DFT results

r²SCAN+rVV10 predicts that a free-standing (111) film of 5 cation layers cut from polar orthorhombic (Pca21) ZrO2 (polar axis c, with 1 × (F⁻ added on the positive face and O replaced by F on the negative face) per 46 Å² cell) (remark: not checked against measurements) has a mean bond length of F bound to 1 cation (at the polarization's positive face) of 1.98 Å, a mean Bader charge of F bound to 1 cation (at the polarization's positive face) of -0.75 e, an average M–O_2c bond length on the positive polar face of 2.00 Å, an average Bader charge of 2-fold coordinated O on the positive polar surface of -1.25 e, an average M–O_3c bond length on the positive polar face of 2.18 Å and an average Bader charge of 3-fold coordinated O on the positive polar surface of -1.33 e. r²SCAN+rVV10 predicts that a substrate-free Hf0.5Zr0.5O2 film 5 cation layers thick, cut parallel to the (101) plane of the tetragonal P42/nmc crystal (indexed on a 3.6 × 3.6 × 5.2 Å cell, Hf and Zr in alternate planes, with 4 HF taken up on each face per 45 Å² cell) (remark: not checked against measurements; it may have no barrier to the lower form; sensitive to the arrangement of H; only metastable) has a mean bond length of F bound to 1 cation (at the face with the lower vacuum level) of 1.98 Å, a mean Bader charge of F bound to 1 cation (at the face with the lower vacuum level) of -0.73 e, a ⟨dM–F⟩ for μ_2-F at the lower-E_vac surface of 2.20 Å, an average Bader charge of F bonded to 2 cations at the surface with the lower vacuum level of -0.78 e, a ⟨dM–O⟩ for μ_3-O at the lower-E_vac surface of 2.07 Å and an average Bader charge of O bonded to 3 cations at the surface with the lower vacuum level of -1.29 e. r²SCAN+rVV10 predicts that free-standing Al2O3(001) (θ parent phase, C2/m, thickness of 6 cation layers) (indexed on a 11.8 × 2.9 × 5.6 Å cell, 2×1 cell, with 3 HF taken up on each face per 34 Å² cell) (remark: not checked against measurements) has a ⟨d(F–cation)⟩ for surface F bound to 1 cation of 1.66 Å, an average partial charge (Bader) on surface F attached to 1 cation of -0.85 e, an average bond length of 2-fold coordinated surface F of 1.84 Å, a mean Bader charge of 2-coordinate fluorine at the surface of -0.88 e, an average bond length of 3-fold coordinated surface O of 1.79 Å and a mean Bader charge of 3-coordinate oxygen at the surface of -1.66 e. r²SCAN+rVV10 predicts that a substrate-free HfO2 film 8 cation layers thick, cut parallel to the (011) plane of the monoclinic P21/c crystal (with 1 × (O replaced by 2 F) on each face per 37 Å² cell) (remark: not checked against measurements) has a ⟨d(F–cation)⟩ for surface F bound to 1 cation of 1.90 Å, an average partial charge (Bader) on surface F attached to 1 cation of -0.69 e, an average bond length of 2-fold coordinated surface F of 2.13 Å, a mean Bader charge of 2-coordinate fluorine at the surface of -0.75 e, an average bond length of 3-fold coordinated surface O of 2.10 Å and a mean Bader charge of 3-coordinate oxygen at the surface of -1.30 e.